First-principles data

Q: What does r²SCAN ΔSCF on r²SCAN+rVV10 geometries give for an O atom (in CO; bonded to C) of the adsorbed product of the step CoCp(CO)2 → Co(C5H5)(CO)* + CO* on clean Ir(111) (adsorption density 0.98 nm⁻²) (remark: not checked against measurements; the product may have lower forms)?
A: The core-level O 1s binding-energy shift (relative to O bonded to C in gaseous CoCp(CO)2, after adding the adsorbate-free surface's work function) is -3.33 eV, the initial-state part of the O 1s shift (relative to O bonded to C in gaseous CoCp(CO)2, after adding the adsorbate-free surface's work function) is -0.20 eV and the final-state (screening) part of the O 1s shift (relative to O bonded to C in gaseous CoCp(CO)2, after adding the adsorbate-free surface's work function) is -3.13 eV.

Task: estimate the r²SCAN ΔSCF result for the point defect B(i) in quartz (silica) [P3221] (charge +3, atom: O with 1 B at 1.51 Å and 2 Si at 1.74 to 1.77 Å, 1.5 Å from the defect) (remark: such values missed their lab check).
Answer: EB(O 1s) − EB(O 1s, perfect crystal) 5.24 eV, O 1s initial-state CLS vs. defect-free bulk 5.46 eV and final-state contribution to the O 1s core-level shift relative to the perfect crystal -0.22 eV

Task: estimate the HSE06 ΔSCF on r²SCAN geometries result for an O atom (neighbours Ga at 1.85 Å (which has 3 O), Zn at 1.94 Å (4 O), In at 2.12 Å (6 O); 2.89 Å from the defect) at an O vacancy (charge 0; the missing O was bonded to 1 In, 1 Ga and 1 Zn; nearest metals Ga at 1.6 Å, In at 1.8 Å, Zn at 1.9 Å, Zn at 3.1 Å and Zn at 3.1 Å) in reduced-density amorphous InGaZnO4 (ρ = 5.53 g cm⁻³) (remark: not checked against measurements; a learned potential made the glass; includes a lasting rearrangement of the glass).
Answer: O 1s XPS binding energy shift vs. the mean over O atoms in the defect-free film -0.40 eV

Task: estimate the HSE06 ΔSCF on r²SCAN geometries result for an O atom (of a hydroxyl; neighbours Zn at 1.96 Å (which has 4 O), Zn at 2.03 Å (5 O), In at 2.25 Å (5 O); H at 1.040 Å; 1.04 Å from the defect) at an O vacancy holding two H (charge +2; as one H on metal and a hydroxyl; the missing O was bonded to 1 In and 3 Zn; nearest metals Zn at 1.8 Å, In at 2.0 Å, Zn at 2.4 Å, Zn at 2.4 Å and In at 3.6 Å) in a-InGaZnO (In:Ga:Zn = 5:1:6) (remark: a learned potential made the glass; includes a lasting rearrangement of the glass; without the cell's charged background, about 0.2 eV higher per unit of positive charge).
Answer: O 1s XPS binding energy shift vs. the mean over O atoms in the defect-free film 0.88 eV

Task: estimate the PBEsol ΔSCF on HSE06 geometries result for an O atom (bonded to 2 Si at 1.63 to 1.65 Å with an angle of 135°; 2.7 Å from the defect's centre; 1.2 Å into the amorphous SiO2 from the interface) at a Si dangling bond (backed by three Si, a centre of the Pb family) with N in place of the Si (charge 0; 1.1 Å into the Si from the interface) in a stack of SiO2-covered Si(001) (model #3) (remark: atoms' shifts narrowly missed their lab check; one small model of the interface).
Answer: EB(O 1s, with defect) − EB(O 1s, same atom without defect) 0.20 eV, initial-state term of ΔEB(O 1s) relative to the same atom in the defect-free model 0.14 eV and final-state component of the O 1s CLS vs. the same atom in the defect-free cell 0.06 eV

Task: estimate the LAK ΔSCF on r²SCAN geometries result for an O atom (neighbours Ga at 1.81 Å (which has 4 O), In at 2.13 Å (6 O), In at 2.18 Å (4 O); 2.62 Å from the defect) at an O vacancy holding one H (charge +1; as H on metal; the missing O was bonded to 3 In and 1 Ga; nearest metals In at 2.1 Å, Ga at 2.2 Å, In at 2.3 Å, In at 2.7 Å and Zn at 3.0 Å) in a-InGaZnO (In:Ga:Zn = 4:1:1) (remark: not checked against measurements; a learned potential made the glass; without the cell's charged background, about 0.2 eV higher per unit of positive charge).
Answer: O 1s XPS binding energy shift vs. the mean over O atoms in the defect-free film 0.08 eV

Q: What does HSE06 ΔSCF on r²SCAN geometries give for an O atom (neighbours Zn at 1.93 Å (which has 4 O), Zn at 1.98 Å (4 O), Zn at 2.05 Å (4 O), In at 2.22 Å (6 O); 2.14 Å from the defect) at an O vacancy (charge +2; the missing O was bonded to 3 In and 1 Zn; nearest metals Zn at 1.7 Å, In at 2.6 Å, In at 2.7 Å, In at 2.8 Å and Zn at 3.2 Å) in amorphous In-Zn oxide (In:Zn = 1:3) (remark: not checked against measurements; a learned potential made the glass; includes a lasting rearrangement of the glass; without the cell's charged background, about 0.2 eV higher per unit of positive charge)?
A: The O 1s XPS binding energy shift vs. the mean over O atoms in the defect-free film is 0.07 eV.

Q: What does LAK ΔSCF on r²SCAN geometries give for an O atom (bonded to 1 Ti at 1.91 Å and 2 Zr at 2.07 to 2.14 Å; bonded to the added Ti; 4.3 Å into the monoclinic ZrO2(010) from the electrode's outer plane) at Ti on Zr's site (3.0 Å into the monoclinic ZrO2(010) from the electrode's outer plane) in a stack of monoclinic ZrO2(010) between TiN(001) electrodes with 5.5 more O per nm² (remark: atoms' shifts narrowly missed their lab check; one small model of the interface)?
A: The EB(O 1s, with defect) − EB(O 1s, same atom without defect) is 0.11 eV.

Q: What does RPBE ΔSCF on r²SCAN+rVV10 geometries give for an O atom (in CH3O; bonded to C, and to 3 Cu of the surface) of reacted Ge(OMe)4 (split into C3H9GeO3 (on Cu) and CH3O (on Cu)) on clean Cu(111) (adsorption density 1.14 nm⁻²) (remark: not checked against measurements; other products may be lower)?
A: The core-level O 1s binding-energy shift (relative to O bonded to C and Ge in gaseous Ge(OMe)4, after adding the adsorbate-free surface's work function) is -2.15 eV.

Q: What does r²SCAN ΔSCF give for an O atom (of a hydroxyl; neighbours Ga at 1.87 Å (which has 4 O), In at 2.13 Å (5 O); H at 1.001 Å; 1.0 Å from the defect) at interstitial H (charge +1; as a hydroxyl; nearest metals In at 2.5 Å, Ga at 2.5 Å, In at 2.6 Å, Ga at 3.0 Å and Ga at 3.0 Å) in a-InGaZnO (In:Ga:Zn = 1:2:1) (remark: a learned potential made the glass; includes a lasting rearrangement of the glass; without the cell's charged background, about 0.2 eV higher per unit of positive charge)?
A: The O 1s XPS binding energy shift vs. the mean over O atoms in the defect-free film is 1.27 eV.

Task: estimate the HSE06 ΔSCF on r²SCAN geometries result for an O atom (neighbours Ga at 1.86 Å (which has 4 O), In at 2.25 Å (4 O), Zn at 2.25 Å (4 O), In at 2.29 Å (6 O); 2.45 Å from the defect) at an O vacancy (charge 0; the missing O was bonded to 1 In, 1 Ga and 1 Zn; nearest metals Ga at 1.5 Å, In at 1.7 Å, Zn at 2.0 Å, Ga at 3.1 Å and Zn at 3.5 Å) in amorphous In-Ga-Zn oxide (In:Ga:Zn = 2:1:1) (remark: not checked against measurements; a learned potential made the glass).
Answer: O 1s XPS binding energy shift vs. the mean over O atoms in the defect-free film 0.15 eV

Task: estimate the PBEsol ΔSCF on r²SCAN+rVV10 geometries result for an O atom (bonded to H and C, and to Al of the surface) of intact adsorbed acetylacetone (enol) on clean AlN(10-10) (adsorption density 1.08 nm⁻²) (remark: not checked against measurements; at best metastable, as a reacted form is lower).
Answer: core-level O 1s binding-energy shift (relative to O bonded to H and C in gaseous Hacac) 0.17 eV